Co$_{2}$MnV in Fm$\bar{3}$m, (100) face / DFT-r2SCAN / surface energy: 2.82 J/m2
B2AsP in I-42d / DFT-HSE06 / computed least direct gap: 2.05 eV
CdZn3Te4 in I-42m / r2SCAN+rVV10 / volume: 29.6 Å³/atom
Ga$_{13}$Tb$_{4}$ in P4/mmm / DFT-r2SCAN / energy of formation: -0.52 eV/atom
MgGeO3 in C2/m / DFT-PBEsol / bulk modulus: 125 GPa; vs experimental value: MgGeO3 (ilmenite, R-3): bulk modulus 187 GPa (cubic-anvil XRD)
Ba$_{4}$O$_{11}$Sc$_{2}$Ti$_{2}$ in P4/mmm / DFT-HSE06 / computed least direct gap: 2.99 eV
Ba$_{4}$Sb$_{2}$Te in Pbam / r2SCAN+rVV10 / shear modulus: 11 GPa / Young's modulus: 30 GPa
Cs$_{8}$I$_{6}$Pd in Fm$\bar{3}$m / r2SCAN+rVV10 / volume: 59.7 Å³/atom